Calculated properties

Q: What does r2SCAN give for perovskite TaKO₃?
A: The net magnetization is 0.00 Bohr magnetons per atom.

Task: estimate the r2SCAN result for the (110) surface of ScZrFe4 in F-43m.
Answer: surface energy per unit area 2.38 J m-2

Task: estimate the r²SCAN+rVV10 result for the sodium hafnium telluride Na₂HfTe₃ in C2/m, No. 12.
Answer: compression modulus 32 GPa

Q: What does r2SCAN give for the zirconium beryllium silicide Zr₃Be₄Si₂ in P-3m1, No. 164?
A: The compression modulus is 137 GPa.

Q: What does r²SCAN+rVV10 give for cubic perovskite PaKO₃?
A: The net magnetization is 0.00 Bohr magnetons per atom.

Q: What does PBEsol give for ScGe2Te2 in R-3m?
A: The density is 5.38 g/cm^3, the decomposition energy ΔEd (compound minus competing phases) is 67 meV atom⁻¹ and the total density of states (TDOS) at EF is 0.16 per eV per atom.

Q: What does r2SCAN give for LiNdCo26Ni14InAl3B12 in R3m?
A: The heat of formation is -0.21 eV/atom.

Task: estimate the r²SCAN+rVV10 result for TlAsS₃ in Immm, No. 71.
Answer: decomposition energy ΔEd (compound minus competing phases) 71 meV atom⁻¹

Task: estimate the r2SCAN result for the (20-3) surface plane of lithium gold oxide LiAuO₂ in C2/m, No. 12 (remark: perhaps lowered by a distortion).
Answer: surface energy per unit area 0.52 J m-2

Task: estimate the r2SCAN result for the gold titanium nitride Au₃Ti₈N₆ in R-3m, No. 166 (NSP calculation).
Answer: atomic volume 11.8 A^3/atom

Q: What does r2SCAN give for the cadmium titanium nitride Cd₄Ti₅N₄ in P-3m1, No. 164?
A: The atomic volume is 13.4 A^3/atom.

Experiment gives ZrBr3 (P63/mcm) a density of 4.52 g/cm³ (hexagonal).
Q: What does r²SCAN+rVV10 give for the zirconium bromide ZrBr₃ in P6₃/mcm, No. 193?
A: The density is 4.49 g/cm^3 and the decomposition energy ΔEd (compound minus competing phases) is -25 meV atom⁻¹.

Q: What does HSE06 give for Ti₇Hf₃GdPO₂₄ in P1, No. 1?
A: The calculated band gap is 4.73 eV.

Task: estimate the r²SCAN+U+rVV10 result for a (0001)-oriented ReNiAsO₇ surface in P-3, No. 147.
Answer: semilocal ionization energy 9.22 eV and χ (semilocal DFT) 5.73 eV

Task: estimate the HSE06 result for the calcium hafnium oxide Ca₂Hf₃O₈ in P-1, No. 2.
Answer: calculated band gap 5.61 eV

Q: What does HSE06 give for ThP₂S₆ in P4₂/m, No. 84?
A: The heat of formation is -0.97 eV/atom.